Computed values

1. monoclinic ScLuK2S4 in P2/c, #13: derived from a calculation of effective masses (r²SCAN on HSE06's structure, without spin-orbit coupling) r2SCAN ratio of the larger to the smaller of the average electron and hole effective masses 1.08
2. rhombohedral KLuS2 (potassium lutetium sulfide) in R-3m, #166: derived from a calculation of effective masses (r²SCAN on HSE06's structure, without spin-orbit coupling) r2SCAN ratio of the larger to the smaller of the average electron and hole effective masses 1.51
3. CsGeF3 in R3m: derived from a calculation of effective masses (r²SCAN on HSE06's structure, without spin-orbit coupling) r2SCAN ratio of the larger to the smaller of the average electron and hole effective masses 1.39
4. rhombohedral LuKSe2 in R-3m, #166: derived from a calculation of effective masses (r²SCAN on HSE06's structure, without spin-orbit coupling) r2SCAN ratio of the larger to the smaller of the average electron and hole effective masses 1.32